First-principles data

1. fluorinated monoclinic HfO2(-111), with 18.3 F per nm², surface Hf atom (bonded to 4 F and 4 O; 2.2 Å below the adsorbate-free surface's top heavy atom) beside intact adsorbed RuO4, coverage 0.76 per nm²: r2SCAN ΔSCF on r2SCAN+rVV10 geometries (remark: its lab check passed, but had no case like this; the surface is metastable, as it has a lower form; its calibration, in a metal, may not carry over; a bond of the surface opens; less sure for a transition metal in a compound) Hf 4f7/2 core-electron binding energy (CEBE) from the adsorbate-free substrate's vacuum level on a scale anchored to one measured line 24.84 eV